Computed values

- MgO (Fm3̄m), vanadium atom occupying a magnesium lattice site, charge +2, spin 1/2, about D4h symmetry, nucleus: Mg with 6 O at 2.06 to 2.13 Å, 3.01 Å from the atom with the most spin, mean of 4 alike: DD-PBE0 on HSE06 geometries ²⁵Mg NQCC -1.61 MHz, integrated spin magnetization in the atom's Voronoi volume 0.001 electrons